Calculated properties

diamond cubic Si (Fd-3m), B on Si's site next to interstitial O
functional: hybrid DFT (HSE06)
remark: shallow levels aren't counted
only stable charge: -1 e